Calculated properties

V$_{5}$ReSi$_{2}$ (space group P4$_{2}$/nnm)
functional: DFT (r2SCAN)
crystallographic density D$_{x}$: 8.02 g/cm³
energy above the lowest-energy combination of other phases: -41 meV/atom
cohesive energy of the solid: 5.62 eV per atom
electronic density of states at the Fermi level N(E$_{F}$): 0.49 per eV per atom

Nd$_{2}$O$_{3}$ (space group R-3c), non-spin-polarized
functional: DFT (r2SCAN)
crystallographic density D$_{x}$: 6.69 g/cm³
experiment: Nd2O3 (hexagonal, P-3m1): density 7.24 g/cm³ (298 K)

InGaTeO$_{6}$(10-12) surface (space group P-31c)
functional: DFT (r2SCAN)
γ$_{surf}$: 1.23 J m⁻²

BeP$_{2}$O$_{6}$ (space group C2/m)
functional: hybrid DFT (HSE06)
theoretical lowest direct bandgap: 8.18 eV